Calculations on orthorhombic Hf2Co2Si in Cmmm with r2SCAN yield a C11 of 176 GPa, a C12 of 85.5 GPa, a C13 of 94.5 GPa, a C22 of 338 GPa, a C23 of 64.0 GPa and a C33 of 211 GPa.
With r2SCAN, we obtain for cubic TiAgZn2 in Fm-3m an ε_2 at 0.5 eV excluding the intraband (Drude) term of 70, an ε_2 at 0.75 eV excluding the intraband (Drude) term of 28, an ε_2 at 1 eV excluding the intraband (Drude) term of 29, an ε_2 at 1.25 eV excluding the intraband (Drude) term of 24, an ε_2 at 1.5 eV excluding the intraband (Drude) term of 21 and an ε_2 at 2 eV excluding the intraband (Drude) term of 16.
With r2SCAN, we obtain for monoclinic K2DyHoO4 in P2/m (remark: 4f levels left out) a calculated smallest valence-to-conduction band separation at the same k-point of 4.51 eV.
With r2SCAN, we obtain for cubic Pb2GdAl3O8 in Pn-3m a saturation magnetisation μ_0M_s of 0.38 T.
With r2SCAN, we obtain for Nb4NiGe in P4/mcc a perceptual lightness L* of 81, a CIELAB a* (+ red, − green) of 0.00, a CIELAB b* of 4 and a CIE 1976 a,b chroma of 4.
With r2SCAN, we obtain for tetragonal Sc5Ni4Cu in P4/mmm a Bader volume averaged over Sc sites of 11.0 Å³, a Bader volume averaged over Ni sites of 20.6 Å³ and a Bader volume averaged over Cu sites of 21.3 Å³.
Calculations on trigonal Na6Po2O in P-3m1 with r2SCAN yield an avg. Bader charge (Na) of 0.82 e, an avg. Bader charge (Po) of -1.64 e and an avg. Bader charge (O) of -1.65 e.
With r2SCAN, we obtain for orthorhombic CuPdO2 in Pmmm an atomic volume of 11.7 Å³/atom.
With r2SCAN, we obtain for orthorhombic LaMg2NbN4 in Pmn21 an elastic shear modulus of 42.6 GPa, a Young's modulus of 114 GPa, a Poisson ratio (ν) of 0.33, a volumetric mass density of 4.65 g/cc, a hydrostatic bulk modulus of 109 GPa and a Ranganathan–Ostoja-Starzewski anisotropy index of 0.66.
Calculations on Rb2HgSiTe4 in I-42m with r²SCAN+rVV10 yield a C11 of 33.8 GPa, a C12 of 13.6 GPa, a C13 of 10.2 GPa, a C33 of 55.1 GPa, a C44 of 9.2 GPa and a C66 of 9.4 GPa.
With r²SCAN+U+rVV10 shifted to the HSE06 gap, we obtain for triclinic MoBrCl3 in P-1 a long-wavelength index of refraction of 2.29, a high-frequency dielectric constant of 5.23, an index of refraction n for 589 nm light of 2.87, a long-wavelength birefringence of 0.444, a birefringence (λ = 589 nm) of 1.326 and an absorption threshold for vertical transitions at α = 1 μm⁻¹ of 1.45 eV.
Calculations on tetragonal MgFe4Al8 in I4/mmm with r2SCAN yield an elastic shear modulus of 72.5 GPa, a Young's modulus of 178 GPa, a Poisson ratio (ν) of 0.22, a volumetric mass density of 4.13 g/cc, a hydrostatic bulk modulus of 108 GPa and a Ranganathan–Ostoja-Starzewski anisotropy index of 0.55.
Calculations on orthorhombic Ag2MnBr6 in Pnnm with r²SCAN+U+rVV10 yield an atomic volume of 26.6 Å³/atom.
With r2SCAN, we obtain for monoclinic Sc2Co2Ge2C in C2/m a ρλ figure of merit along the worst transport axis of 37.1 ×10⁻¹⁶ Ω m².
With r2SCAN, we obtain for ThI2Cl2 in C2/m a r2SCAN band gap without spin-orbit coupling of 3.00 eV.
Calculations on cubic Ag4InBi in F-43m with r2SCAN yield an ε_2 at 3 eV excluding the intraband (Drude) term of 11 and an ε_2 at 5 eV excluding the intraband (Drude) term of 4.3.
Calculations on orthorhombic Sc3TiCo2 in Cmcm with r2SCAN yield a main component V_zz of the EFG tensor at Ti of 3.95 ×10²¹ V/m², a titanium electric field gradient (EFG) asymmetry parameter of 0.49, an unsigned quadrupole coupling constant (QCC) of Ti of 23.6 MHz, a highest NQR transition frequency for Ti of 4.93 MHz, a main component V_zz of the EFG tensor at Co of -4.80 ×10²¹ V/m² and a cobalt electric field gradient (EFG) asymmetry parameter of 0.03.
Calculations on monoclinic C16H14 in P21 with r²SCAN+rVV10 yield a m_e* (DOS) of 5.6 m₀, a N_c at 300 K of 3.3e+20 cm^-3, an energy of the next conduction band above the lowest one of 0.00 eV, an effective hole mass of 4.8 m₀, a m_dh* of 7.9 m₀ and a N_v at 300 K of 5.6e+20 cm^-3.
With r2SCAN, we obtain for orthorhombic Hf3NiP2 in Pnma a plasma frequency of 2.81 eV, a root mean square (RMS) electron velocity on the Fermi surface of 3.37 ×10⁵ m/s, a ρ_0λ product of 22.6 ×10⁻¹⁶ Ω m², a smallest principal plasma frequency of 2.06 eV, a largest principal plasma frequency of 3.64 eV and a resistivity–mean free path product along the best axis of 13.8 ×10⁻¹⁶ Ω m².
Calculations on trigonal RbTlB2Cl8 in P-3 with r²SCAN+rVV10 yield a main component V_zz of the EFG tensor at Rb of -3.52 ×10²¹ V/m², a rubidium electric field gradient (EFG) asymmetry parameter of 0.00, an unsigned quadrupole coupling constant (QCC) of Rb of 11.4 MHz, a highest NQR transition frequency for Rb of 5.69 MHz, a main component V_zz of the EFG tensor at Tl of 1.95 ×10²¹ V/m² and a thallium electric field gradient (EFG) asymmetry parameter of 0.00.
With r2SCAN, we obtain for hexagonal HoV6Sn6 in P6/mmm an ε_2 at 3 eV excluding the intraband (Drude) term of 13 and an ε_2 at 5 eV excluding the intraband (Drude) term of 15.
With r²SCAN+rVV10, we obtain for triclinic C12H26S2 in P-1 a compression modulus of 14 GPa.
With r2SCAN, we obtain for tetragonal Sr2CaSiO in P4/mmm an E_f of -1.50 eV/atom.
Calculations on rhombohedral Rb3Y3NpTe8 in R-3m with r²SCAN+rVV10 yield a Bader volume averaged over Rb sites of 30.2 Å³, a Bader volume averaged over Y sites of 16.5 Å³, a Bader volume averaged over Np sites of 22.4 Å³ and a Bader volume averaged over Te sites of 50.2 Å³.
Calculations on monoclinic Yb2Zn3Ge3 in C2/m with r2SCAN yield a minimum zinc–germanium bond distance d_min of 2.47 Å and a minimum ytterbium–germanium bond distance d_min of 2.96 Å.
Calculations on Ba3Fe2IrO9 in P63mc with r²SCAN+U yield a C11 of 223 GPa, a C12 of 86.4 GPa, a C13 of 68.9 GPa, a C33 of 242 GPa and a C44 of 47.3 GPa.
Calculations on monoclinic C12H12CuN2O6 in Cc with r²SCAN+rVV10 yield an avg. Bader charge (N) of -1.32 e, an avg. Bader charge (H) of 0.28 e, an avg. Bader charge (Cu) of 1.20 e, an avg. Bader charge (C) of 0.46 e and an avg. Bader charge (O) of -1.24 e.
With r2SCAN, we obtain for monoclinic CuNi3Se8 in C2/m a magnetic moment per atom of 0.00 μB per atom.
With r²SCAN shifted to the HSE06 gap, we obtain for orthorhombic YTaO2(TeO3)2 in Cmce an absorption threshold for vertical transitions at α = 1 μm⁻¹ of 4.96 eV, a calculated absorption threshold measured from the band-gap energy of 0.69 eV, an absorption threshold for vertical transitions at α = 10 μm⁻¹ of 5.28 eV, a coefficient of direct absorption for 589 nm light of 0.00 per μm and an ideal solar cell efficiency for a 0.5 μm thick absorber with direct absorption only of 0.0 %.
Calculations on tetragonal SrMg2ZnSn in I4mm with r2SCAN yield an atomic volume of 25.8 Å³/atom.
Calculations on RaGe6N8 in Imm2 with r²SCAN shifted to the HSE06 gap yield an absorption threshold for vertical transitions at α = 1 μm⁻¹ of 4.60 eV, a calculated absorption threshold measured from the band-gap energy of 0.38 eV, an absorption threshold for vertical transitions at α = 10 μm⁻¹ of 4.66 eV, a coefficient of direct absorption for 589 nm light of 0.00 per μm and an ideal solar cell efficiency for a 0.5 μm thick absorber with direct absorption only of 0.0 %.
With r2SCAN, we obtain for rhombohedral AuGaSn2 in R3m a minimum gold–tin bond distance d_min of 2.83 Å and a minimum gold–gallium bond distance d_min of 2.86 Å.